Relaxed structures from a DFT study of an adlayer of MoO2 on Mo(321)

They can include metastable forms and reference structures, such as a clean host or a free molecule. Learned potentials proposed many of the starting structures, and made any amorphous part.

A slab (Mo78O24), relaxed in rev-vdW-DF2 with the first 30 atoms held:
102
Lattice="9.9571 0 0 -1.9914 11.1768 0 0 0 27.5" pbc="T T F"
Mo 0 0 6
Mo 7.966 1.863 6
Mo 5.974 3.726 6
Mo 3.983 5.588 6
Mo 1.991 7.451 6
Mo 0 9.314 6
Mo 2.987 0.532 6.841
Mo 0.996 2.395 6.841
Mo 8.961 4.258 6.841
Mo 6.97 6.121 6.841
Mo 4.978 7.983 6.841
Mo 2.987 9.846 6.841
Mo 5.974 1.065 7.683
Mo 3.983 2.927 7.683
Mo 1.991 4.79 7.683
Mo 0 6.653 7.683
Mo 7.966 8.516 7.683
Mo 5.974 10.379 7.683
Mo 8.961 1.597 8.525
Mo 6.97 3.46 8.525
Mo 4.978 5.322 8.525
Mo 2.987 7.185 8.525
Mo 0.996 9.048 8.525
Mo -0.996 10.911 8.525
Mo 3.983 0.266 9.366
Mo 1.991 2.129 9.366
Mo 0 3.992 9.366
Mo 7.966 5.854 9.366
Mo 5.974 7.717 9.366
Mo 3.983 9.58 9.366
Mo 6.956 0.799 10.226
Mo 4.974 2.653 10.232
Mo 2.988 4.507 10.21
Mo 0.999 6.38 10.199
Mo -1.005 8.257 10.181
Mo 6.954 10.119 10.206
Mo 0.01 1.328 11.035
Mo 7.976 3.181 11.032
Mo 5.991 5.044 11.023
Mo 4.005 6.915 11.011
Mo 2.01 8.782 11.011
Mo 0.013 10.653 11.03
Mo 1.028 3.7 11.926
Mo -0.964 5.586 11.869
Mo 6.988 7.468 11.892
Mo 4.99 9.315 11.93
Mo 3.015 1.842 11.964
Mo 3 11.173 11.968
Mo 1.982 6.119 12.716
Mo 0.001 8.02 12.701
Mo 7.945 9.865 12.738
Mo 7.936 0.556 12.786
Mo 5.955 2.412 12.79
Mo 3.97 4.28 12.78
Mo 9.018 2.892 13.542
Mo 7.034 4.771 13.517
Mo 5.026 6.619 13.502
Mo 3.018 8.464 13.499
Mo 1.024 10.331 13.541
Mo 1.018 1.008 13.558
Mo -0.07 5.482 14.379
Mo 7.931 7.322 14.4
Mo 2.014 3.521 14.558
Mo 5.839 9.195 14.569
Mo 3.992 11.02 14.631
Mo 4.026 1.779 14.695
O 8.329 4.11 15.041
O 6.367 5.994 15.013
O 4.172 7.652 15.015
O 2.195 9.467 15.043
O 2.163 0.168 15.082
O 0.335 2.215 15.063
Mo 0.846 7.948 15.187
Mo 6.895 2.508 15.327
Mo 4.943 4.405 15.305
Mo -1.208 9.862 15.29
Mo 8.843 0.608 15.362
Mo 2.786 6.088 15.35
O 1.099 4.758 16.012
O 7.359 8.389 16.042
O -0.623 6.641 16.118
O 4.773 0.484 16.341
O 2.817 2.417 16.428
O 4.743 9.74 16.376
O 6.143 3.701 16.789
O 4.151 5.626 16.795
O 0.134 9.041 16.765
O 8.065 1.755 16.855
O -1.945 10.971 16.896
Mo 6.634 0.477 17.212
Mo 4.747 2.387 17.198
Mo 2.811 4.277 17.241
Mo 6.532 9.829 17.302
Mo -0.074 5.405 17.743
Mo -0.914 7.862 17.832
O 8.587 4.478 18.248
O 5.789 1.486 18.576
O 3.975 3.499 18.552
O 1.548 4.743 18.567
O 7.651 8.661 18.629
O 5.604 10.62 18.667
O 0.165 6.933 18.994

A slab (Mo78O24), relaxed in rev-vdW-DF2 with the first 30 atoms held:
102
Lattice="9.9571 0 0 -1.9914 11.1768 0 0 0 27.5" pbc="T T F"
Mo 0 0 6
Mo 7.966 1.863 6
Mo 5.974 3.726 6
Mo 3.983 5.588 6
Mo 1.991 7.451 6
Mo 0 9.314 6
Mo 2.987 0.532 6.841
Mo 0.996 2.395 6.841
Mo 8.961 4.258 6.841
Mo 6.97 6.121 6.841
Mo 4.978 7.983 6.841
Mo 2.987 9.846 6.841
Mo 5.974 1.065 7.683
Mo 3.983 2.927 7.683
Mo 1.991 4.79 7.683
Mo 0 6.653 7.683
Mo 7.966 8.516 7.683
Mo 5.974 10.379 7.683
Mo 8.961 1.597 8.525
Mo 6.97 3.46 8.525
Mo 4.978 5.322 8.525
Mo 2.987 7.185 8.525
Mo 0.996 9.048 8.525
Mo -0.996 10.911 8.525
Mo 3.983 0.266 9.366
Mo 1.991 2.129 9.366
Mo 0 3.992 9.366
Mo 7.966 5.854 9.366
Mo 5.974 7.717 9.366
Mo 3.983 9.58 9.366
Mo 6.971 0.821 10.202
Mo 4.984 2.674 10.215
Mo 2.988 4.547 10.202
Mo 1.001 6.4 10.215
Mo -0.995 8.272 10.202
Mo 6.975 10.126 10.215
Mo 7.984 3.179 11.041
Mo 4.001 6.905 11.041
Mo 0.019 10.63 11.041
Mo 0.023 1.312 11.051
Mo 5.997 5.037 11.051
Mo 2.014 8.763 11.052
Mo 5.012 0.005 11.881
Mo 3 1.887 11.87
Mo 1.03 3.731 11.882
Mo -0.983 5.613 11.87
Mo 7.003 7.457 11.882
Mo 4.992 9.338 11.869
Mo 7.982 0.487 12.759
Mo 6.011 2.411 12.811
Mo 3.998 4.213 12.759
Mo 2.027 6.136 12.81
Mo 0.015 7.938 12.759
Mo 8.002 9.863 12.81
Mo 9.067 2.976 13.463
Mo 5.084 6.7 13.464
Mo 1.101 10.428 13.464
Mo 1.051 1.021 13.578
Mo 7.025 4.747 13.577
Mo 3.042 8.472 13.578
Mo 3.974 1.659 14.339
Mo -0.009 5.385 14.339
Mo 5.965 9.112 14.338
O 6.887 1.27 14.372
O 2.904 4.997 14.371
O -1.08 8.723 14.371
Mo 1.953 3.233 14.627
Mo 7.925 6.958 14.627
Mo 3.942 10.684 14.622
O 8.929 2.333 15.367
O 4.946 6.061 15.369
O 0.964 9.784 15.368
Mo 8.461 0.312 15.513
Mo 4.478 4.04 15.511
Mo 0.494 7.764 15.51
O 1.255 1.671 15.726
O 7.228 5.395 15.726
O 3.247 9.125 15.728
O 4.714 0.567 15.934
Mo 7.473 3.441 15.939
O 0.727 4.29 15.934
Mo 3.491 7.17 15.939
O 6.7 8.016 15.934
Mo -0.491 10.893 15.94
Mo 3.085 1.622 16.84
O 5.761 3.41 16.797
Mo -0.898 5.348 16.84
O 1.78 7.14 16.796
Mo 5.078 9.077 16.841
O 7.754 10.866 16.799
O 7.505 1.454 17.121
O 3.521 5.179 17.119
O -0.462 8.906 17.118
Mo 5.925 0.556 17.446
Mo 1.943 4.278 17.442
Mo 7.918 8.002 17.441
O 4.423 1.298 18.265
O 2.14 2.683 18.262
O 0.443 5.025 18.261
O 8.114 6.408 18.262
O 6.418 8.749 18.261
O 4.137 10.139 18.264

A slab (Mo78O24), relaxed in rev-vdW-DF2 with the first 30 atoms held:
102
Lattice="9.9571 0 0 -1.9914 11.1768 0 0 0 27.5" pbc="T T F"
Mo 0 0 6
Mo 7.966 1.863 6
Mo 5.974 3.726 6
Mo 3.983 5.588 6
Mo 1.991 7.451 6
Mo 0 9.314 6
Mo 2.987 0.532 6.841
Mo 0.996 2.395 6.841
Mo 8.961 4.258 6.841
Mo 6.97 6.121 6.841
Mo 4.978 7.983 6.841
Mo 2.987 9.846 6.841
Mo 5.974 1.065 7.683
Mo 3.983 2.927 7.683
Mo 1.991 4.79 7.683
Mo 0 6.653 7.683
Mo 7.966 8.516 7.683
Mo 5.974 10.379 7.683
Mo 8.961 1.597 8.525
Mo 6.97 3.46 8.525
Mo 4.978 5.322 8.525
Mo 2.987 7.185 8.525
Mo 0.996 9.048 8.525
Mo -0.996 10.911 8.525
Mo 3.983 0.266 9.366
Mo 1.991 2.129 9.366
Mo 0 3.992 9.366
Mo 7.966 5.854 9.366
Mo 5.974 7.717 9.366
Mo 3.983 9.58 9.366
Mo 6.979 0.801 10.187
Mo 4.985 2.671 10.207
Mo 3.003 4.517 10.201
Mo 1.001 6.389 10.213
Mo -1.003 8.248 10.23
Mo 6.977 10.122 10.188
Mo 2.01 8.758 11.014
Mo 0.003 10.637 11.048
Mo 0.01 1.345 11.059
Mo 7.995 3.205 11.06
Mo 6.002 5.068 11.083
Mo 4.013 6.898 11.062
Mo 4.963 -0.001 11.86
Mo 2.995 1.846 11.88
Mo 1.02 3.742 11.9
Mo -0.976 5.59 11.945
Mo 6.971 7.501 11.908
Mo 4.975 9.323 11.876
Mo 7.981 0.543 12.73
Mo 5.974 2.354 12.683
Mo 2.111 6.087 12.743
Mo -0.007 7.979 12.729
Mo 4.03 4.18 12.831
Mo 7.946 9.869 12.756
Mo 6.919 4.865 13.475
Mo 2.988 8.527 13.51
Mo 1.01 10.257 13.539
Mo 0.978 0.977 13.599
Mo 9.028 2.983 13.643
Mo 5.005 6.725 13.64
Mo 3.986 11.124 14.268
Mo 3.688 1.614 14.44
Mo 1.828 3.447 14.376
Mo 7.931 7.35 14.38
Mo 5.881 9.211 14.439
Mo 0.145 5.7 14.522
O 2.072 6.878 14.696
O 7.254 3.297 14.814
O 2.197 0.12 15.094
O 2.472 9.749 15.141
O 0.272 2.166 15.154
O 5.609 5.564 15.344
Mo 8.814 0.643 15.352
Mo 5.325 3.419 15.386
Mo -1.224 9.802 15.424
Mo 3.445 5.414 15.486
O 8.254 5.581 15.48
O 5.389 1.296 15.782
O 1.503 4.766 15.82
O 7.058 8.528 16.021
O 5.224 10.669 16.032
Mo 3.119 8.106 16.213
Mo 8.351 3.718 16.574
O 7.955 10.995 16.697
Mo -0.581 6.813 16.787
O -0.248 8.612 16.808
O 8.211 1.974 16.865
O 4.263 4.116 16.907
Mo 6.791 6.488 16.878
Mo 3.415 2.357 16.994
Mo 5.112 8.863 17.085
O 2.829 6.408 17.307
Mo 5.669 0.009 17.409
O 6.979 4.66 17.471
O -0.387 4.844 17.633
O 3.853 0.756 17.827
O 2.014 3.292 17.87
O 3.216 9.299 17.89
Mo 1.547 5.159 18.025
O 5.874 7.383 18.186
O 6.567 0.585 18.691
O 1.346 5.562 19.649

A slab (Mo79O26), relaxed in rev-vdW-DF2 with the first 30 atoms held:
105
Lattice="9.9571 0 0 -1.9914 11.1768 0 0 0 27.5" pbc="T T F"
Mo 0 0 6
Mo 7.966 1.863 6
Mo 5.974 3.726 6
Mo 3.983 5.588 6
Mo 1.991 7.451 6
Mo 0 9.314 6
Mo 2.987 0.532 6.841
Mo 0.996 2.395 6.841
Mo 8.961 4.258 6.841
Mo 6.97 6.121 6.841
Mo 4.978 7.983 6.841
Mo 2.987 9.846 6.841
Mo 5.974 1.065 7.683
Mo 3.983 2.927 7.683
Mo 1.991 4.79 7.683
Mo 0 6.653 7.683
Mo 7.966 8.516 7.683
Mo 5.974 10.379 7.683
Mo 8.961 1.597 8.525
Mo 6.97 3.46 8.525
Mo 4.978 5.322 8.525
Mo 2.987 7.185 8.525
Mo 0.996 9.048 8.525
Mo -0.996 10.911 8.525
Mo 3.983 0.266 9.366
Mo 1.991 2.129 9.366
Mo 0 3.992 9.366
Mo 7.966 5.854 9.366
Mo 5.974 7.717 9.366
Mo 3.983 9.58 9.366
Mo 6.966 0.803 10.203
Mo 4.972 2.659 10.214
Mo 2.983 4.519 10.216
Mo 1.001 6.38 10.211
Mo -0.987 8.254 10.189
Mo 6.971 10.114 10.192
Mo 0.039 1.34 11.026
Mo 7.986 3.206 11.046
Mo 2.04 8.777 11.045
Mo 0.046 10.644 11.029
Mo 5.993 5.054 11.052
Mo 4.005 6.91 11.052
Mo 3.024 1.832 11.923
Mo 1.022 3.722 11.946
Mo -0.967 5.561 11.906
Mo 6.991 7.441 11.888
Mo 5.009 9.283 11.9
Mo 3.006 11.165 11.929
Mo 7.987 0.58 12.701
Mo 0.043 8.006 12.7
Mo 7.992 9.907 12.724
Mo 5.954 2.429 12.762
Mo 3.974 4.266 12.766
Mo 1.984 6.136 12.789
Mo 1.036 1.023 13.566
Mo 8.969 2.877 13.582
Mo 6.977 4.774 13.619
Mo 4.972 6.595 13.603
Mo 3.01 8.44 13.646
Mo 1.064 10.302 13.604
Mo 8.101 7.371 14.203
Mo 6.027 9.238 14.285
Mo 4.145 11.054 14.316
Mo 1.946 3.537 14.381
Mo 3.992 1.72 14.549
Mo -0.154 5.435 14.517
O 2.203 0.214 15.147
O 0.268 2.124 15.11
O 8.233 4.01 15.124
O 6.105 5.819 15.238
O 4.181 7.599 15.249
O 2.065 9.406 15.184
Mo 8.805 0.565 15.352
Mo 6.816 2.472 15.357
Mo 4.741 4.272 15.423
Mo 2.776 6.038 15.436
Mo 0.705 7.921 15.383
Mo -1.136 9.941 15.385
O 5.41 0.91 15.907
O 1.308 4.624 16.04
O 7.193 8.216 15.987
O 5.363 10.329 15.997
O 3.656 2.723 16.399
O -0.591 6.379 16.361
O 7.85 1.603 16.865
O 6.056 3.608 16.878
O 1.83 7.088 16.9
O -0.318 8.861 16.901
O 7.743 10.763 16.892
O 4.192 5.607 16.99
Mo 5.834 6.987 16.976
Mo 2.813 4.241 17.615
Mo 6.423 9.335 17.617
Mo 6.354 0.525 17.679
Mo 8.2 7.648 17.727
Mo 0.652 5.838 17.907
O 4.919 8.158 18.116
Mo 4.779 2.906 18.196
O 6.993 6.136 18.191
O 4.822 1.025 18.576
O 1.137 4.224 18.634
O 5.394 10.732 18.747
O -0.235 6.9 19.021
O 7.564 8.826 19.075
O 3.999 4.124 19.275

A slab (Mo79O26), relaxed in rev-vdW-DF2 with the first 30 atoms held:
105
Lattice="9.9571 0 0 -1.9914 11.1768 0 0 0 27.5" pbc="T T F"
Mo 0 0 6
Mo 7.966 1.863 6
Mo 5.974 3.726 6
Mo 3.983 5.588 6
Mo 1.991 7.451 6
Mo 0 9.314 6
Mo 2.987 0.532 6.841
Mo 0.996 2.395 6.841
Mo 8.961 4.258 6.841
Mo 6.97 6.121 6.841
Mo 4.978 7.983 6.841
Mo 2.987 9.846 6.841
Mo 5.974 1.065 7.683
Mo 3.983 2.927 7.683
Mo 1.991 4.79 7.683
Mo 0 6.653 7.683
Mo 7.966 8.516 7.683
Mo 5.974 10.379 7.683
Mo 8.961 1.597 8.525
Mo 6.97 3.46 8.525
Mo 4.978 5.322 8.525
Mo 2.987 7.185 8.525
Mo 0.996 9.048 8.525
Mo -0.996 10.911 8.525
Mo 3.983 0.266 9.366
Mo 1.991 2.129 9.366
Mo 0 3.992 9.366
Mo 7.966 5.854 9.366
Mo 5.974 7.717 9.366
Mo 3.983 9.58 9.366
Mo 6.96 0.794 10.219
Mo 4.975 2.657 10.216
Mo 2.985 4.522 10.212
Mo 0.999 6.385 10.199
Mo -0.987 8.257 10.184
Mo 6.966 10.121 10.199
Mo 0.01 1.343 11.031
Mo 7.976 3.185 11.05
Mo 6.003 5.044 11.039
Mo 4.006 6.903 11.035
Mo 2.038 8.784 11.034
Mo 0.041 10.651 11.027
Mo 2.999 1.852 11.913
Mo 1.015 3.722 11.92
Mo -0.969 5.559 11.886
Mo 6.991 7.441 11.865
Mo 4.993 9.327 11.93
Mo 3.021 11.15 11.937
Mo 0.051 8.023 12.723
Mo 7.983 9.909 12.69
Mo 7.945 0.564 12.781
Mo 5.963 2.398 12.795
Mo 3.952 4.267 12.768
Mo 2 6.132 12.753
Mo 5.006 6.608 13.55
Mo 1.018 1.012 13.57
Mo 9.011 2.911 13.576
Mo 6.963 4.734 13.601
Mo 3.061 8.465 13.586
Mo 1.057 10.308 13.578
Mo 8.058 7.361 14.136
Mo 6.05 9.255 14.326
Mo 4.007 1.671 14.356
Mo -0.111 5.43 14.445
Mo 1.867 3.676 14.562
Mo 3.805 10.974 14.747
O 2.162 0.16 15.115
O 0.263 2.105 15.12
O 8.315 4.095 15.106
O 2.206 9.483 15.131
O 6.044 5.724 15.19
O 4.252 7.647 15.189
Mo -1.149 9.84 15.317
Mo 8.845 0.567 15.35
Mo 6.871 2.472 15.383
Mo 4.727 4.127 15.403
Mo 2.777 6.179 15.375
Mo 0.809 7.841 15.372
O 3.126 2.7 15.829
O 7.267 8.174 15.924
O 5.425 10.296 16.02
O 1.748 4.73 16.438
O -0.359 6.331 16.36
O 5.102 0.2 16.787
O -0.197 8.806 16.816
O 7.801 10.701 16.837
O 8.129 1.756 16.904
O 6.025 3.588 16.869
O 4.199 5.626 16.927
Mo 5.932 6.93 16.9
Mo 4.614 2.186 17.118
Mo 6.524 9.247 17.605
Mo 6.766 0.712 17.693
Mo 8.32 7.53 17.685
Mo 0.481 5.365 18.041
O 7.098 6.042 18.089
O 5.032 8.054 18.103
Mo 2.928 4.783 18.166
O -0.316 3.926 18.413
O 3.461 3.062 18.462
O 5.569 10.623 18.729
O 5.85 1.76 18.78
O -0.329 6.829 18.94
O 7.679 8.714 19.031
O 1.918 5.585 19.443
